First-principles data

Compound; Space group; Case; Theory; Remark; Result
ZrPtIn; P63/mmc; -; MS0; -; formation energy -0.9 eV/atom
Ga3InTe2Se2; R3m; -; r²SCAN+D3(BJ); without LO-TO splitting; highest zone-center phonon frequency 290 cm-1
HfIn2Tl; I-4m2; -; PBEsol; -; "elastic constant C13 52.36 GPa; elastic constant C33 131.5 GPa; elastic constant C44 41.02 GPa; Poisson's ratio (Hill average) 0.285; longitudinal speed of sound in a polycrystal 3.451 km/s; transverse speed of sound in a polycrystal 1.892 km/s"
V2Nb2CN3; P2/m; -; vdW-DF3-opt2; -; volume 10 Å³/atom
Bi2Sb2SSeTe4; Cm; +2% uniaxial strain along [001]; r²SCAN+D3(BJ); -; volume 31 Å³/atom
HgCd4Se5; I-4; -; PBEsol; without LO-TO splitting; highest zone-center phonon frequency 190 cm-1
CdI2-type hafnium diselenide; -; at 2 GPa; PET-MAD-S 1.6+D3(BJ) (machine-learned potential); -; volume 24 Å³/atom
CaBa2Se3; P-3m1; -; PBEsol; without LO-TO splitting; highest zone-center phonon frequency 213 cm-1